Computed values

1. RuAl (CsCl prototype), Σ5 (310)[001] symmetric tilt GB, Ta on Al site, solute replacing Al at 2.6 Å from the GB plane, coverage of 1 atom per 0.84 nm²: r²SCAN (remark: not checked against measurements) energy change on moving the solute from a substitutional site in bulk RuAl to the segregation site 0.45 eV